DFT results

the reaction SnH₃Cl⁺(g) → SnH₂Cl(g) + H⁺(g) was studied in ωB97M-V//ωB97X-D3(BJ) (remark: not checked against measurements), where its E_diss at 0 K equals 5.93 eV.
the asymmetric 40.5° grain boundary (5 -14 3)/(-5 -13 6) (Σ23) in fcc Au was studied in LAK + Landauer transport (remark: the same calculation in r2SCAN missed its lab check; a form of nearly equal energy has another resistance), where its specific resistance (resistance × area) equals 0.236 fΩ m², its mean probability of electron backscattering at the interface equals 17.1 % and its G/A (Landauer) equals 0.7254 ×10¹⁵ S/m².
Within harmonic transition-state theory on rev-vdW-DF2, the reaction Ir(Me-amd)(CO)2* → Ir(CH3NC(CH2)NCH3)(CO)2* + H* on Si-terminated IrSi(011) (axes b < a < c) (Me-amd: N,N'-dimethylacetamidinate) (remark: this method missed its lab check on barriers) is found to have a log10 k_fwd (s⁻¹) at 200 °C of 1.6, a log10 k_fwd (s⁻¹) at 300 °C of 3.4, a log10 k_fwd (s⁻¹) at 400 °C of 4.7, a log10 of the reverse rate constant in s⁻¹ at 300 °C, per site at unit coverages of 4.1 and a log10 of the reactive sticking coefficient at 300 °C of 0.0.
A defect pair of H in an interstitial position and substitutional Pd (Hᵢ–Pd_Si) in Si (spin-polarized, total moment 0 μB at charge state +1 and 1 μB at charge state 0) was studied in HSE06 (remark: other motions may carry the capture; the carrier changes its orbital on the way; such barriers missed their lab check, and real ones can be far lower), where its Marcus barrier for valence-band hole capture by the 0 charge state equals 0.22 eV.
The reaction SiH2(g) + CH3* → CH2(SiH3)* (insertion in a surface bond) at a surface Si atom at a step's edge on 4H-polytype SiC, (0001̄) surface with bilayer steps, remaining dangling bonds terminated by H (H bonded to a neighbouring Si, A = 2.62 nm² per cell) was studied in r2SCAN+rVV10, where its Bader charge of reacting C (TS) equals -0.96 e, its Bader charge of reacting H (TS) equals -0.40 e and its Bader charge of reacting Si (TS) equals 1.92 e.
Within scalar-relativistic r2SCAN, the boron–phosphorus neutral-atom pair in isolation (lowest-energy spin-unrestricted solution found) is found to have a 2M_S at R = 0.07 Å of 2, a 2M_S at R = 0.1 Å of 2, a 2M_S at R = 0.125 Å of 2, a 2M_S at R = 0.2 Å of 0.00, a 2M_S at R = 0.25 Å of 0.00 and a 2M_S at R = 0.3 Å of 0.00.
The reaction AsH3(g) + H* → AsH2* + H2(g) (exchange with a surface group; the molecule's H atom bonds to the surface group's H atom, and the rest of the molecule stays on the surface) at a surface P atom on H-covered In0.5Ga0.5P(001)-2×2 (one H on each dimer, 1.28 nm² cell) was studied in r2SCAN+rVV10 (remark: one random arrangement of the alloy), where its d(H–H) at the TS (bond formed) equals 0.88 angstrom, its d(As–H) at the TS (bond cleaved) equals 1.97 angstrom, its d(P–H) at the TS (bond cleaved) equals 1.92 angstrom and its νi(TS), lower bound equals 255 cm^-1.
Within r2SCAN-D4//ωB97X-D3(BJ), gaseous Mo(iPrCp)2H (name: hydridobis(isopropylcyclopentadienyl)molybdenum) (remark: not checked against measurements) is found to have an ionisation energy (vertical) of 5.88 eV, an EA_v of 0.54 eV, an electron affinity E(optimized neutral) − E(optimized anion) of 0.74 eV and a VDE (anion) of 0.80 eV.
Mg in an interstitial position (Mgᵢ) in cubic BAs (F4̄3m) (defect charge +2, carrier-phonon scattering not included) was studied in r2SCAN + T-matrix and Boltzmann transport (remark: this method missed its lab check on dopants that give free carriers), where its defect concentration nd that lowers κL by 10% at 300 K equals 4.3e+17 cm^-3 and its defect concentration nd that lowers κL by 50% at 300 K equals 4.9e+18 cm^-3.
Within transition-state theory on r2SCAN+rVV10, one Kr atom in amorphous organosilicate dielectric (SiCOH) averaging 0.33 methyl groups per silicon atom (simulated as Si₃₀C₁₀O₅₅H₃₀) (remark: not checked against measurements; the glass is a bond-switching model; uncertain by an order of magnitude or more; a real film may be far more permeable) is found to have a log10 P (P in mol m⁻¹ s⁻¹ Pa⁻¹, dilute gas, 25 °C, median of 5 cells) of -24.8, a log10 P (P in mol m⁻¹ s⁻¹ Pa⁻¹, dilute gas, 200 °C, median of 5 cells) of -20.7 and a log10 P (P in mol m⁻¹ s⁻¹ Pa⁻¹, dilute gas, 400 °C, median of 5 cells) of -18.7.
adsorbed AlH(CH₃)₂F on Al-terminated RuAl(100) carrying 13.0 pre-adsorbed F per nm² (A = 1.07 nm²) was studied in r2SCAN+rVV10//rev-vdW-DF2 (remark: the same calculation in rev-vdW-DF2 missed its lab check on clean surfaces; the surface itself rearranges; the layer rearranges into a higher form than its reference, and a lower one may exist; it binds differently on the clean surface), where its shift in adsorption energy vs. the clean surface (positive if weaker) equals 2.02 eV.
gaseous OsCl (name: osmium monochloride) was studied in binary-encounter-Bethe (BEB) theory on Hartree-Fock orbitals with an ωB97M-V threshold (remark: not checked against measurements; its ionization threshold is unsure; Hartree-Fock's electronic state may differ from DFT's), where its total cross section for ionization by electron impact at 70 eV equals 9.00 Å², its total cross section for ionization by electron impact at 100 eV equals 8.63 Å², its total cross section for ionization by electron impact at 200 eV equals 6.76 Å², its total cross section for ionization by electron impact at 500 eV equals 3.95 Å² and its total cross section for ionization by electron impact at 1000 eV equals 2.39 Å².
HBr adsorbed on bare AlN(10-10) (coverage 1.08 per nm², intact) was studied in HSE06-D3//r2SCAN+rVV10 (remark: not checked against measurements; at best metastable, as a reacted form is lower in r2SCAN+rVV10), where its adsorption energy (negative if bound) equals -0.83 eV.
Within optB88-vdW//r2SCAN+rVV10, the reaction FC6H4NH2 → C6H5FN* + H* (by C-H scission) on bare Cu(111) (0.88 nm² cell) (remark: not checked against measurements) is found to have a ΔEr for forming the adsorbed products from the non-interacting reactants of -0.06 eV.
Within RPBE//rev-vdW-DF2, the surface reaction CH₃CH₂C(O)CCHC_ads → CH₃CHC(O)CCHC_ads + H_ads on single-crystal Mo(110) (remark: not checked against measurements) is found to have an energy change of the surface reaction, each species adsorbed on its own of -0.02 eV.
Within r2SCAN with semicore states, an O atom (bonded to 2 In and 1 Ga at 1.83 to 2.10 Å) in a-InGaZnO₄ (low density, 5.24 g/cc) (defect-free quenched configuration #8) (remark: such values missed their lab check; a learned potential made the glass) is found to have a C_Q (e²qQ/h) of ¹⁷O of 5.37 MHz.
gaseous TiCl(OEt) (name: chloro(ethoxo)titanium) was studied in ωB97M-V without VV10//ωB97X-D3(BJ), where its dipole moment equals 3.55 D.
Within r2SCAN+rVV10, an Gd_Hf–V_O pair at the 180° domain wall lying in the (010) plane of the polar o-phase (Pca2₁) of HfO₂ (X2^- mode changes sign across the DW, polar layers unshifted (locally Pbca), q = +1, pair at (0, 0, 0) and (0.25, -0.25, -0.25) in the nonpolar reference cell, O_3c site, 1 pair/53 Å² of DW) (remark: the defect changes its form as the wall passes) is found to have a min. Gd bond length (most stable DW site) of 2.26 angstrom, a QB(Gd), lowest-energy site at the wall of 2.23 e, a distance from Gd to its nearest bonded neighbour in the preferred domain of 2.27 angstrom and a Gd Bader charge in the more stable domain of 2.23 e.
the reaction Cu(hfac)(cod)* + H* → Cu(cod)* + Hhfac* on Al-terminated θ-CuAl2(001) (Hhfac: hexafluoroacetylacetone (enol), cod: 1,5-cyclooctadiene, hfac: hexafluoroacetylacetonate) was studied in harmonic transition-state theory on rev-vdW-DF2 (remark: this method missed its lab check on barriers; a bond is so stretched that an adsorbate may be little more than its pieces; the barrier may be far too high, as the path may not begin at the reactant's lowest pose; only an estimate, as no saddle converged), where its log10 of the forward rate constant in s⁻¹ at 200 °C, per site at unit coverages equals 4.8, its log10 of the forward rate constant in s⁻¹ at 300 °C, per site at unit coverages equals 6.1 and its log10 of the forward rate constant in s⁻¹ at 400 °C, per site at unit coverages equals 7.1.
the aqueous cleavage of the Si-Si bond of SiH3-SiH3 (a cluster model of silicon) by HF with H3O⁺ (extra explicit H2O: 3, etchant: 1 mol/L, preassociated, pathway: direct, no adduct) was studied in LC-ωPBE-D3(BJ)/SMD//B3LYP-D4 (remark: this method missed its lab check; the change with temperature is unreliable), where its common logarithm of the transition-state theory (TST) rate per bond per second with 1 molar pre-associated etchant at 80 °C equals -10.2.
Within RPBE on rescaled rev-vdW-DF2 geometries, substitutional Si at the Sc site 0.2 Å below the Al/Sc-terminated Al₃Sc(111) surface (remark: the same calculation in rev-vdW-DF2 missed its lab check on pure metals) is found to have an E_sub (Si replacing Sc, solid Si and Sc as references) of 2.24 eV and a segregation energy E_seg with respect to the same type of site at a depth of 4.9 Å (negative if this site is favoured) of -0.71 eV.
the reaction SiCl2* → SiCl* + Cl* on Si-terminated tetragonal MoSi2(112) was studied in harmonic transition-state theory on r2SCAN+rVV10//rev-vdW-DF2 (remark: the same calculation in rev-vdW-DF2 missed its lab check on barriers), where its log10 k_fwd (s⁻¹) at 200 °C equals 8.6, its log10 k_fwd (s⁻¹) at 300 °C equals 9.3, its log10 k_fwd (s⁻¹) at 400 °C equals 9.8 and its log10 of the reactive sticking coefficient at 300 °C equals 0.0.
Within PBEsol, a 2-atom Au cluster on bare TiC(100) (unreacted with the surface) (remark: the same calculation in r2SCAN+rVV10 missed its lab check) is found to have an energy of the heaped or upright form less the flat-lying form of 0.18 eV.
the •Ga≡N3 defect near the Al₂SiO₅/GaN(0001) interface (0.9 Å into the GaN from interface 1, the Ga face, (0001), of GaN against Al2SiO5, total charge +1, reaction: Ga-H + H on an anion → bare Ga + H2) was studied in HSE06 (remark: one path at one site in one model; not checked against measurements), where its ETS relative to isolated DB⁰ + H₂(g) + h⁺ at the GaN VBM equals -2.22 eV and its FS energy vs. bare neutral DB, H₂(g) and a hole at the GaN VB edge equals -2.40 eV.